{"compound": "rhombohedral Y3Ag3TiS8", "space_group": "R-3m, No. 166", "method": "r²SCAN", "position of the strongest infrared absorption band [cm⁻¹]": 147, "I_IR of the strongest band [km/mol]": 4414, "sum of infrared (IR) band intensities [km/mol]": 9024, "highest longitudinal-optic (LO) polar mode frequency [cm⁻¹]": 320}
{"compound": "CdIn4P4S", "space_group": "R3m", "method": "HSE06 + SOC", "σ/τ at zero doping and T = 900 K [×10¹⁸ per Ω m s]": 0.0015}